C17H18Br2N2O [C2/c, No. 15] by r2SCAN+SOC → valence-band spin splitting 0.00 meV, valence-band spin-splitting strength αv 0.00 eV Å, magnitude of the conduction-band spin splitting 0.00 meV, coefficient α of the linear-in-k spin splitting in the conduction band 0.00 eV Å
Cs4In2S5 [P-1, No. 2] by r2SCAN+rVV10 → single-crystal elastic constant C45 0.6 GPa, single-crystal elastic constant C46 0.8 GPa, single-crystal elastic constant C56 0.2 GPa
Sr3YMg4 [P4/mmm] by r²SCAN → Drude plasma frequency 3.44 eV, rms electron group velocity at EF 4.35 ×10⁵ m/s, figure of merit ρ0λ 19.5 ×10⁻¹⁶ Ω m², lowest free-carrier plasma energy 2.86 eV, max. plasma freq. 3.69 eV, figure of merit ρλ along the optimal transport axis 17.6 ×10⁻¹⁶ Ω m²
La2Rh2Al [Immm, No. 71] by r²SCAN → number of 3p electrons per aluminum atom in filled states 1.9, mean energy of the filled aluminum 3p states measured from the Fermi level -2.52 eV
K3Ag2PuBr9 [C2/m, No. 12] by r2SCAN+U → average QTAIM atomic volume of K 24.6 Å3, average QTAIM atomic volume of Ag 20.1 Å3, average QTAIM atomic volume of Pu 20.2 Å3, average QTAIM atomic volume of Br 40.1 Å3
Ca3MgS4 [P4/mmm, No. 123] by r²SCAN → number of 3p electrons per sulfur atom in filled states 5.4, centre of gravity of the occupied S 3p states with respect to the top of the valence band -1.56 eV
Na5CuO2S [P4/mmm, No. 123] by r²SCAN → energy spacing of the two uppermost valence bands 0.00 eV
Mn2CoPt5 [Pbam, No. 55] by r²SCAN → V/N 14.6 Å^3/atom
Zr4AuZn3 [Pmm2] by r²SCAN → bulk modulus B 116 GPa
Tl2HfI4Cl2 [C2/m, No. 12] by r2SCAN+rVV10 → E_form -1.23 eV/atom
YRuSb [Pnma, No. 62] by r²SCAN → Drude plasma frequency 1.85 eV, rms electron group velocity at EF 2.66 ×10⁵ m/s, figure of merit ρ0λ 42.0 ×10⁻¹⁶ Ω m², lowest free-carrier plasma energy 1.57 eV, max. plasma freq. 2.08 eV, figure of merit ρλ along the optimal transport axis 32.2 ×10⁻¹⁶ Ω m²
YP7 [P21/c, No. 14] by r²SCAN → V/N 19.2 Å^3/atom